Calculated properties

Mg$_2$CaH$_6$ (P4/mmm, #123)
functional: r2SCAN+rVV10
ρ: 1.50 g/cm³
formation energy ΔE$_{cp}$ relative to the most competing phases: 14 meV per atom
atomisation energy per atom: 2.61 eV/atom

SnHgAg$_2$Te$_2$Se$_2$ (C2, #5)
functional: r2SCAN+rVV10
ρ: 6.53 g/cm³
formation energy ΔE$_{cp}$ relative to the most competing phases: 39 meV per atom
atomisation energy per atom: 2.82 eV/atom

Cr3B4 (Immm)
functional: DFT-PBEsol
ρ: 6.08 g/cm³
formation energy ΔE$_{cp}$ relative to the most competing phases: 20 meV per atom
total density of states (TDOS) at E$_F$: 0.66 per eV per atom
experiment: density 5.76 g/cm³ (theoretical density)

PdAg2S (Cmcm)
functional: DFT-r2SCAN
ρ: 8.44 g/cm³
formation energy ΔE$_{cp}$ relative to the most competing phases: 40 meV per atom
atomisation energy per atom: 3.38 eV/atom
total density of states (TDOS) at E$_F$: 0.10 per eV per atom

Hf$_4$Ca$_4$O$_{11}$ (Pm, #6)
functional: DFT-r2SCAN
ρ: 6.86 g/cm³
formation energy ΔE$_{cp}$ relative to the most competing phases: 68 meV per atom
atomisation energy per atom: 6.89 eV/atom

sulvanite-type VCu$_3$Se$_4$
functional: r2SCAN+rVV10
ρ: 5.47 g/cm³
formation energy ΔE$_{cp}$ relative to the most competing phases: -100 meV per atom
atomisation energy per atom: 4.07 eV/atom

HgBeS2 (I-42d)
functional: r2SCAN+rVV10
ρ: 5.99 g/cm³
formation energy ΔE$_{cp}$ relative to the most competing phases: 41 meV per atom
atomisation energy per atom: 3.39 eV/atom

IrFe$_5$ (Cmmm, #65)
functional: DFT-r2SCAN
ρ: 10.59 g/cm³
formation energy ΔE$_{cp}$ relative to the most competing phases: 2 meV per atom
atomisation energy per atom: 5.19 eV/atom
total density of states (TDOS) at E$_F$: 0.48 per eV per atom